formula & functional & remark & result \\
\hline
Hf$_{0.7}$Sc$_{0.3}$O$_{1.85}$/GaN & DFT (r2SCAN) & a learned potential made the glass & mass density of the insulator 7.627 g/cc; ε$_{∞}$ of the gate dielectric 4.119 \\
Fm-3m ZrN(100) on F-43m AlAs(110) & r2SCAN+rVV10 & this method failed a lab check: work of separation & interface separation energy 1.30 J/m^2 \\